Computed values

Crystal; System; Theory; Remark; Result
r-TiO2 (rutile phase); (001) layer biaxially strained by -0.5%, P42/mnm space group; GGA-PBEsol; "not checked against measurements; its symmetry isn't settled"; "strain energy relative to the stress-free cell 1.7 meV per formula unit; mean in-plane stress (positive if tensile) -1.8 GPa"
rocksalt MgO; (001) layer biaxially strained by +1%, I4/mmm space group; r²SCAN+rVV10; not checked against measurements; "strain energy relative to the stress-free cell 4.0 meV per formula unit; mean in-plane stress (positive if tensile) 3.5 GPa"
perovskite-type BaZrO3; (001) film at +3% biaxial strain, space group Ima2; r²SCAN+rVV10; "not checked against measurements; its symmetry isn't settled"; "strain energy relative to the stress-free cell 136.5 meV per formula unit; mean in-plane stress (positive if tensile) 9.4 GPa"
perovskite-type BaTiO3; (001) epilayer, biaxial strain -1%, SG Cm; GGA-PBEsol; "not checked against measurements; functionals give different space groups"; "strain energy relative to the stress-free cell 4.4 meV per formula unit; mean in-plane stress (positive if tensile) -1.2 GPa"
perovskite-type SrHfO3; (111) layer biaxially strained by -2%, P21/c space group; r²SCAN+rVV10; not checked against measurements; "strain energy relative to the stress-free cell 54.1 meV per formula unit; mean in-plane stress (positive if tensile) -6.7 GPa"
Ba3Ti2O7 member of the Ruddlesden-Popper homologous series; (001) layer biaxially strained by -2%, I4/mmm space group; r²SCAN+rVV10; not checked against measurements; "strain energy relative to the stress-free cell 89.7 meV per formula unit; mean in-plane stress (positive if tensile) -4.8 GPa"
r-TiO2 (rutile phase); (100) film strained 25% of the way to the lattice of SnO2, space group Pnn2; GGA-PBEsol; not checked against measurements; "strain energy relative to the stress-free cell 20.7 meV per formula unit; mean in-plane stress (positive if tensile) 5.0 GPa; strain imposed on the film's plane through the basal lattice constant (positive if tensile) 0.96 %; strain imposed on the film's plane through lattice constant c (positive if tensile) 2.32 %"